Calculated properties

## Ca2Pd4AuAs3 (P-4m2)
r²SCAN results
bare conduction-electron plasma energy Ep: 4.35 eV
unscreened plasma energy (minimum over polarisation directions): 3.83 eV
lowest plasmon energy: 13.65 eV
plasmonic figure of merit −ε′/ε″ at 633 nm: 0.51
solar absorptance of an opaque sample: 42 %
daylight transmission at 10 nm thickness: 40 %

## Zn₇Cu₅Mg (Imm2, #44)
r²SCAN results
bare conduction-electron plasma energy Ep: 5.78 eV
unscreened plasma energy (minimum over polarisation directions): 5.57 eV
lowest plasmon energy: 12.34 eV
plasmonic figure of merit −ε′/ε″ at 633 nm: 1.1
solar absorptance of an opaque sample: 22 %
daylight transmission at 10 nm thickness: 18 %

## PaSiB (P-6m2)
r²SCAN results
bare conduction-electron plasma energy Ep: 4.22 eV
unscreened plasma energy (minimum over polarisation directions): 3.65 eV
lowest plasmon energy: 17.49 eV
solar absorptance of an opaque sample: 43 %
daylight transmission at 10 nm thickness: 27 %
spectral width of the indefinite-permittivity range: 0.00 eV

## Sc2Mg2Zn15 (R-3m)
r²SCAN results
bare conduction-electron plasma energy Ep: 4.29 eV
unscreened plasma energy (minimum over polarisation directions): 4.20 eV
lowest plasmon energy: 12.68 eV
solar absorptance of an opaque sample: 35 %
daylight transmission at 10 nm thickness: 12 %
spectral width of the indefinite-permittivity range: 0.00 eV

## Ni₅AgTe₈ (F4̄3m, #216)
r²SCAN results
bare conduction-electron plasma energy Ep: 3.42 eV
lowest plasmon energy: 17.32 eV
plasmonic figure of merit −ε′/ε″ at 633 nm: 0.35
solar absorptance of an opaque sample: 40 %
daylight transmission at 10 nm thickness: 36 %
mean imaginary dielectric constant ε₂ due to interband transitions at wavelengths of 800 to 2500 nm: 38

## NbV4In (F-43m)
r²SCAN results
bare conduction-electron plasma energy Ep: 3.37 eV
lowest plasmon energy: 18.66 eV
plasmonic figure of merit −ε′/ε″ at 633 nm: 0.10
solar absorptance of an opaque sample: 36 %
daylight transmission at 10 nm thickness: 19 %
mean imaginary dielectric constant ε₂ due to interband transitions at wavelengths of 800 to 2500 nm: 60

## Au₆MgCa₅ (Immm, #71)
r²SCAN results
bare conduction-electron plasma energy Ep: 5.06 eV
unscreened plasma energy (minimum over polarisation directions): 4.38 eV
lowest plasmon energy: 11.07 eV
plasmonic figure of merit −ε′/ε″ at 633 nm: 1.1
solar absorptance of an opaque sample: 28 %
daylight transmission at 10 nm thickness: 46 %

## Sn₃AlTi₂ (Amm2, #38)
r²SCAN results
bare conduction-electron plasma energy Ep: 2.92 eV
unscreened plasma energy (minimum over polarisation directions): 2.24 eV
lowest plasmon energy: 15.61 eV
solar absorptance of an opaque sample: 47 %
daylight transmission at 10 nm thickness: 19 %
spectral width of the indefinite-permittivity range: 0.00 eV

## InPt₃Sb₂ (Cmcm, #63)
r²SCAN results
bare conduction-electron plasma energy Ep: 5.29 eV
unscreened plasma energy (minimum over polarisation directions): 4.95 eV
lowest plasmon energy: 15.19 eV
plasmonic figure of merit −ε′/ε″ at 633 nm: 0.60
solar absorptance of an opaque sample: 33 %
daylight transmission at 10 nm thickness: 29 %

## LaCu3Zn2 (Cmcm)
r²SCAN results
bare conduction-electron plasma energy Ep: 3.69 eV
unscreened plasma energy (minimum over polarisation directions): 3.23 eV
lowest plasmon energy: 11.93 eV
plasmonic figure of merit −ε′/ε″ at 633 nm: 0.42
solar absorptance of an opaque sample: 33 %
daylight transmission at 10 nm thickness: 27 %

## Al₅Ir₄Fe (P4/mmm, #123)
r²SCAN results
bare conduction-electron plasma energy Ep: 4.64 eV
unscreened plasma energy (minimum over polarisation directions): 3.76 eV
solar absorptance of an opaque sample: 49 %
daylight transmission at 10 nm thickness: 31 %
mean imaginary dielectric constant ε₂ due to interband transitions at wavelengths of 800 to 2500 nm: 17

## Zr₄PN₃ (P6₃/mmc, #194)
r²SCAN results
bare conduction-electron plasma energy Ep: 2.83 eV
unscreened plasma energy (minimum over polarisation directions): 2.69 eV
lowest plasmon energy: 15.59 eV
plasmonic figure of merit −ε′/ε″ at 633 nm: 0.96
solar absorptance of an opaque sample: 32 %
daylight transmission at 10 nm thickness: 31 %